{"formula": "MgCd₃S₃Se", "sg": "P3m1", "case": "under biaxial strain of -2.4% in the (0001) plane", "xc": "DFT (r2SCAN)", "a [Å]": 4.071, "lattice parameter c [Å]": 13.88, "theoretical density [g/cm³]": 4.476, "mean nearest-neighbour distance [Å]": 2.516, "shortest S nearest-neighbour distance [Å]": 2.467, "longest S–X distance (X = first-shell neighbor) [Å]": 2.539}
{"formula": "Ba₃Zr₂PbO₉", "sg": "P3̄m1", "xc": "hybrid DFT (HSE06)", "a [Å]": 5.959, "lattice parameter c [Å]": 7.300, "theoretical density [g/cm³]": 6.996, "mean nearest-neighbour distance [Å]": 2.267, "average bond length from Zr to its 6 closest atoms [Å]": 2.088}
{"formula": "TiRhAs", "sg": "P6̄2m", "xc": "DFT (r2SCAN)", "a [Å]": 6.467, "lattice parameter c [Å]": 3.730, "theoretical density [g/cm³]": 8.322, "mean nearest-neighbour distance [Å]": 2.513}
{"formula": "MgNiP", "sg": "P6₃/mmc", "xc": "DFT (r2SCAN)", "a [Å]": 3.728, "lattice parameter c [Å]": 7.352, "theoretical density [g/cm³]": 4.277, "mean nearest-neighbour distance [Å]": 2.378}
{"formula": "MgCdSSe", "sg": "P3m1", "case": "under biaxial strain of +2% in the (0001) plane", "xc": "DFT (r2SCAN)", "a [Å]": 4.271, "lattice parameter c [Å]": 20.01, "theoretical density [g/cm³]": 3.904, "mean nearest-neighbour distance [Å]": 2.568, "shortest Mg nearest-neighbour distance [Å]": 2.539, "longest Mg–X distance (X = first-shell neighbor) [Å]": 2.592}
{"formula": "CsAgAsCl₆", "sg": "C2", "xc": "DFT (r2SCAN)", "a [Å]": 7.078, "b lattice parameter [Å]": 11.44, "lattice parameter c [Å]": 7.542, "theoretical density [g/cm³]": 2.880, "mean nearest-neighbour distance [Å]": 2.515, "β angle of the conventional unit cell [°]": 93.98}
{"formula": "SnGeSeTe", "sg": "R3m", "case": "under biaxial strain of +1.5% in the (0001) plane", "xc": "DFT (r2SCAN)", "a [Å]": 4.268, "lattice parameter c [Å]": 21.70, "theoretical density [g/cm³]": 5.790, "mean nearest-neighbour distance [Å]": 2.846, "shortest Sn nearest-neighbour distance [Å]": 2.839, "longest Sn–X distance (X = first-shell neighbor) [Å]": 2.839}
{"formula": "Li₄AgCl₅", "sg": "R3m", "case": "uniaxial strain ∥ [11̄00]: -1%", "xc": "DFT (r2SCAN)", "a [Å]": 3.878, "lattice parameter c [Å]": 49.15, "theoretical density [g/cm³]": 2.416, "mean nearest-neighbour distance [Å]": 2.374, "shortest Cl nearest-neighbour distance [Å]": 2.353, "longest Cl–X distance (X = first-shell neighbor) [Å]": 2.598}
{"formula": "CsRb₂BiF₆", "sg": "R3", "xc": "DFT (r2SCAN)", "a [Å]": 6.947, "lattice parameter c [Å]": 16.75, "theoretical density [g/cm³]": 4.461, "mean nearest-neighbour distance [Å]": 2.431, "shortest F nearest-neighbour distance [Å]": 2.204, "longest F–X distance (X = first-shell neighbor) [Å]": 2.335}
{"formula": "CuAl2-type In₂Cu", "xc": "DFT (r2SCAN)", "a [Å]": 6.610, "lattice parameter c [Å]": 5.369, "theoretical density [g/cm³]": 8.302, "mean nearest-neighbour distance [Å]": 2.771, "shortest Cu nearest-neighbour distance [Å]": 2.684, "longest Cu–X distance (X = first-shell neighbor) [Å]": 2.814}
{"formula": "Ba₄Zn₂As₃P", "sg": "Cm", "xc": "hybrid DFT (HSE06)", "a [Å]": 15.00, "b lattice parameter [Å]": 6.542, "lattice parameter c [Å]": 6.894, "theoretical density [g/cm³]": 5.140, "mean nearest-neighbour distance [Å]": 2.831, "β angle of the conventional unit cell [°]": 116.7}
{"formula": "BaSrPt₂Ge₆", "sg": "Amm2", "xc": "DFT (r2SCAN)", "a [Å]": 6.431, "b lattice parameter [Å]": 6.470, "lattice parameter c [Å]": 10.16, "theoretical density [g/cm³]": 8.252, "mean nearest-neighbour distance [Å]": 2.685, "shortest Ge nearest-neighbour distance [Å]": 2.507}
{"formula": "BaCu₂GeSe₄", "sg": "I222", "xc": "DFT (r2SCAN)", "a [Å]": 6.527, "b lattice parameter [Å]": 7.666, "lattice parameter c [Å]": 8.360, "theoretical density [g/cm³]": 5.184, "mean nearest-neighbour distance [Å]": 2.450, "shortest Ge nearest-neighbour distance [Å]": 2.380, "experiment": "BaCu2GeSe4 (trigonal, P31): density = 5.451 g/cm³ (from X-ray cell)"}
{"formula": "Na₂LiSb", "sg": "P6₃/mmc", "xc": "DFT (PBEsol)", "a [Å]": 4.952, "lattice parameter c [Å]": 9.591, "theoretical density [g/cm³]": 2.849, "mean nearest-neighbour distance [Å]": 3.003}
{"formula": "PtCl₃I", "sg": "C2/m", "case": "under biaxial strain of +1.2% in the (001) plane", "xc": "rVV10", "a [Å]": 11.27, "b lattice parameter [Å]": 7.742, "lattice parameter c [Å]": 7.905, "theoretical density [g/cm³]": 5.535, "mean nearest-neighbour distance [Å]": 2.454, "shortest Cl nearest-neighbour distance [Å]": 2.370}
{"formula": "Ca₈SnGeP₂", "sg": "I4/mmm", "case": "under 2 GPa", "xc": "DFT (r2SCAN)", "a [Å]": 6.990, "lattice parameter c [Å]": 13.92, "theoretical density [g/cm³]": 2.801, "mean nearest-neighbour distance [Å]": 3.000, "shortest Ca nearest-neighbour distance [Å]": 2.988, "longest Ca–X distance (X = first-shell neighbor) [Å]": 3.606}